DFT results

crystal	case	functional	remark	result
Ga dangling bond back-bonded to three N atoms near the interface of SiO2 on the polar faces of GaN	distance from interface 1 0.6 Å, within GaN, (0001) Ga-face in contact with SiO2	DFT-HSE06	one site in one model; one charge is only metastable; this method failed its lab check on Si and SiC	thermodynamic charge-state transition energy (0/-1) from the valence band top of GaN 3.57 eV; EC − Et (0/-1, GaN) -0.36 eV; (0/-1) charge transition level above the VBM of amorphous SiO2 4.61 eV; Ec − E(0/-1), amorphous SiO2 2.87 eV
a Ga vacancy near the interface of Al2O3 on GaN(0001)	6.1 Å into the GaN from interface 1, the Ga face, (0001), of GaN against Al2O3, at a site bonded to 4 N	HISS	one site in one model; not converged with the cell's size; the same calculation in HSE06 missed its lab check	thermodynamic charge-state transition energy (-2/-3) from the valence band top of GaN 2.41 eV